{"formula": "As₄SeS₂", "sg": "Pnma, #62", "xc": "evGW0 from r2SCAN", "minimum vertical QP gap in eigenvalue-only self-consistent GW with fixed W (evGW0) [eV]": 3.26}
{"formula": "MgZnAs₄", "sg": "F222, #22", "case": "(311) surface", "xc": "r2SCAN", "remark": "may be polar", "E_surf [J/m2]": 0.60}
{"formula": "SrCa₃Y₂Hf₈Zn₃Te₆", "sg": "I4/mmm, #139", "xc": "PBEsol", "magnetic moment per atom [μB/atom]": 0.00}
{"formula": "Zr₇RhCdIn", "sg": "P4/mmm, #123", "xc": "PBEsol", "calculated density [g/cc]": 7.85, "energy relative to the most stable decomposition products [meV/atom]": 31, "density of states at the Fermi level [per eV per atom]": 0.84}
{"formula": "CdZnSn2N4", "sg": "Pmn21", "xc": "r2SCAN", "magnetic moment per atom [μB/atom]": 0.00}
{"formula": "AgHgOF", "sg": "Cmcm", "xc": "r2SCAN+rVV10", "calculated density [g/cc]": 8.96, "energy relative to the most stable decomposition products [meV/atom]": 28, "atomisation energy per atom [eV/atom]": 2.71, "density of states at the Fermi level [per eV per atom]": 0.05}
{"formula": "Bi4GaGe4O14(AsO4)", "sg": "P1", "xc": "r2SCANh", "magnetic moment per atom [μB/atom]": 0.00}
{"formula": "Sc₂SbAs", "sg": "R3̄m, #166", "xc": "r2SCAN", "shear modulus μ [GPa]": 49, "elastic modulus [GPa]": 122}
{"formula": "Na₂PdTiO₄", "sg": "I4/mmm, #139", "xc": "r2SCAN+U", "remark": "the magnetic order is undecided", "highest magnetic moment on any atom [μB]": 0.08, "magnetic polarization J [T]": 0.03, "absolute spin polarisation at the Fermi level [%]": 63, "E(lowest non-FM order) − E(FM) [meV per magnetic atom]": 2.6}
{"formula": "Ti₆TaZn₃Ga₁₈", "sg": "R3̄, #148", "xc": "r2SCAN", "bulk modulus B [GPa]": 114}
{"formula": "K₁₆Cd₈OTe₁₅", "sg": "Pmn2₁, #31", "xc": "r2SCAN+rVV10", "bulk modulus B [GPa]": 19}
{"formula": "Zr3Re5Co", "sg": "R-3", "xc": "r2SCAN", "volume per atom [Å^3/atom]": 16.8}